HISS gives Hf$_{5}$C$_{4}$N (No. 71) a V/N of 12.2 Å³ per atom.